r²SCAN run on cubic HfS₈Y₆ in Fm3̄m, cubic finished: ω_p = 4.12 eV, root-mean-square Fermi velocity = 5.51 ×10⁵ m/s, ρλ = 17.8 ×10⁻¹⁶ Ω m²